Calculated properties

compound; space group; system; method; surface energy [J/m²]
SnAg3 (100) surface; Imm2, no. 44; slab thickness = 9.4 Å; MACE-MPA-0 (machine-learned potential); 0.6